DFT results

Q: What does PBEsol give for Sr$_6$HfO$_8$ [Fm$\bar{3}$m, #225]?
A: The calculated smallest direct gap is 3.656 eV.